1. Br4 La4 O4 Te3 in P2: r2SCAN+rVV10 bulk modulus 23 GPa
2. Bi1 Se5 Th1 Y3 in Cmmm: r2SCAN+rVV10 volume 31.0 Å³ per atom
3. Ca2 Mn3 O8 in C2/m: the filling of voids (a learned potential's choice of filling) Li atoms taken up per formula unit 1
4. CsZn2F5 in Fdd2: PBE formation energy -2.40 eV per atom